DFT results

| formula | symmetry | theory | volume per atom [Å3/atom] |
|---|---|---|---|
| CuCo₂Ge₂ | P6̄m2 | r²SCAN | 13 |